| Crystal | Symmetry | measured | Functional | Remark | Result |
|---|---|---|---|---|---|
| orthorhombic VTi$_2$HfO$_8$ | Pmmm | - | PBE+U | - | net magnetic moment μ 0.1 μB per atom |
| SrCaPI | Pmm2 | - | PBEsol | doubtful | average ε$_∞$ 4.838 |
| CuPt-ordered InGaSb2 | R3m | - | CHGNet 0.3.0 (machine-learned potential) | - | softest optical mode frequency at q = 0 (negative if unstable) 25.18 cm⁻¹ |
| wurtzite GaAs | P6$_3$mc | GaAs (F-43m): Debye temperature = 362 K (273.2 K, calorimetric) | LDA | - | Debye temperature from elastic wave velocities 339.6 K |